Computed values

We ran SevenNet-0 (machine-learned potential) on MgCuO2 [P3m1] and found that its volume is 12 Å³ per atom.
We ran rigid-ion Morse (force field) on BaCaTi₂O₆ [Pm] (remark: doubtful) and found that its volume is 12 Å³ per atom.
We ran PBE on D022 NbAl3 [I4/mmm] and found that its volume is 16 Å³ per atom.
We ran rigid-ion Morse (force field) on Mg2SnSiO6 [R3] and found that its volume is 10 Å³ per atom.
We ran PBEsol on WMo₂ [C2/m] and found that its volume is 15 Å³ per atom.
We ran PET-OMat-S (machine-learned potential) on Ca₃SiSe [P3m1] and found that its volume is 29 Å³ per atom.
When Cd3PAs [Cmme] is calculated with LDA, the volume is 24 Å³ per atom.
When Ag₂In₂SSe₃ [C2] ([100] axis strained uniaxially by -2.25%) is calculated with LDA, the volume is 25 Å³ per atom.
When GaTa [Cmmm] is calculated with PBE, the volume is 17 Å³ per atom.
We ran LDA on In₈N₅As₃ [Pm] and found that its volume is 19 Å³ per atom.
We ran CHGNet 0.3.0 (machine-learned potential) on Ba₂Bi₂O₅ [P2₁/c] (-1.2% biaxial strain parallel to (001)) and found that its volume is 20 Å³ per atom.
We ran PBE on CoCu [P3m1] (+0.5% biaxial strain in the (0001) plane) and found that its volume is 12 Å³ per atom.
We ran RPBE on gallium antimonide [I4̄m2] ([110] axis strained uniaxially by -2.25%) and found that its volume is 25 Å³ per atom.
We ran PBE+U on Gd₂LaCo₂ [R3̄] and found that its volume is 23 Å³ per atom.
We ran Stillinger-Weber (force field) on CdHgS₂ [R3m] ([112̄0] axis strained uniaxially by -0.5%) and found that its volume is 25 Å³ per atom.
When CoNi₂Si₆ [P3̄m1] is calculated with GFN1-xTB (tight binding), the volume is 14 Å³ per atom.